DFT results

Cs2NaAgF6 (space group I4/mmm) by SCAN (remark: doubtful: the cell and its end members may not have kept one structure) => energy of mixing from CsAgF3 and CsNaF3 in the I4/mcm structure -169.4 meV/atom